{"formula": "AlCl2I adsorbed on the Al/Rh termination of RhAl(110)", "xc": "rev-vdW-DF2", "remark": "a pose with a barely broken bond is lower; some starts fell apart, so it may be short-lived", "Al-I bond length within the adsorbate [Å]": 2.73}
{"formula": "AlCl2I adsorbed on the Al/Sc termination of Al3Sc(111)", "xc": "rev-vdW-DF2", "remark": "some starts fell apart, so it may be short-lived", "Al-I bond length within the adsorbate [Å]": 2.79}
{"formula": "adsorbed Al(C2H5)I on Al-terminated Al3Ti(110)", "xc": "rev-vdW-DF2", "Al-I bond length within the adsorbate [Å]": 2.83}